Al5AgS8 (space group F-43m) | DFT (PBEsol) | heat of formation: -1.02 eV per atom